First-principles data

Cs2MnI6 (#225) was studied in r2SCAN meta-GGA, where its mass density equals 4.701 g/cm^3, its mean nearest-neighbour distance equals 3.031 Å, its lattice parameter a equals 11.52 Å and its mean distance between the cesium site and the 12 closest atoms equals 4.076 Å.
Within rVV10, C6Cl2N2S4 (#14) (at a pressure of 2 GPa) is found to have an effective mass of electrons of 1.12 m_0.
Within r2SCAN meta-GGA, Sc4PtCdAlGa (#160) is found to have a N(E) within ~0.2 eV of E_F of 0.456 states/eV per atom.
Within DFT (PBEsol), DyCu2Si2 (I4/mmm) (+2% uniaxial strain along [001]) is found to have an average volume per atom of 15.4 Å3/atom.
H8P2ClF (#216) was studied in HSE06 hybrid DFT, where its mass density equals 1.528 g/cm^3, its mean nearest-neighbour distance equals 1.531 Å, its lattice parameter a equals 8.148 Å and its mean distance between the phosphorus site and the 4 closest atoms equals 1.414 Å.
Ba2Cu3Se2Te2 (#139) was studied in DFT (PBEsol), where its average volume per atom equals 26.2 Å3/atom.
Within HSE06 hybrid DFT, Ca2HfSnPN3 (Pm) (remark: doubtful) is found to have a calculated E_g^dir of 0.319 eV.
Within r2SCAN meta-GGA, V2WSiGe5 (#1) (-3.6% uniaxial strain parallel to [010]) is found to have a lattice parameter a of 4.754 Å, a b of 4.600 Å, a c lattice constant of 6.590 Å, a mass density of 8.906 g/cm^3, a mean nearest-neighbour distance of 2.544 Å and a distance from vanadium to the closest atom in its first coordination shell of 2.539 Å.
ordered Sr2Zn0.5Cd0.5Sn2OS6 (#81) (lattice parameters set to Sr4ZnCdGe4O2S12 values) was studied in HSE06 hybrid DFT, where its bulk modulus B equals 57 GPa.
TeSeO4 (P-1) was studied in r2SCAN+D3(BJ) (remark: doubtful: it includes the strain energy of another functional's geometry), where its formation energy per atom equals -0.91 eV atom⁻¹.
Pd3Au3In2 (#47) (-1.5% uniaxial strain parallel to [001]) was studied in TASK, where its optical reflectance for 589 nm light equals 61.28 %, its real refractive index (589 nm) equals 2.374, its optical constant k at λ = 589 nm equals 3.625, its real refractive index (193 nm) equals 1.445 and its optical constant k at λ = 193 nm equals 1.727.
Within HSEsol, LiZrPdAl (#215) is found to have a calculated bandgap energy of 0.00 eV.
Within r2SCAN meta-GGA, PdNi7Si8 (#8) is found to have a N(E) within ~0.4 eV of E_F of 0.273 states/eV per atom.
Fe6BSi2 (P-62m) was studied in HSE06 hybrid DFT, where its net magnetic moment μ equals 1.61 μB per atom.
CeTeF (P4/nmm) was studied in DFT (PBEsol), where its net magnetic moment μ equals 0.33 μB per atom.
Within r2SCAN meta-GGA, Ba2TaO4 (I4/mmm) is found to have a lattice parameter a of 4.096 Å, a c lattice constant of 13.38 Å, a mass density of 7.686 g/cm^3, a mean nearest-neighbour distance of 2.219 Å, a distance from tantalum to the closest atom in its first coordination shell of 2.020 Å and a maximum distance from Ta to its first-shell neighbors of 2.048 Å.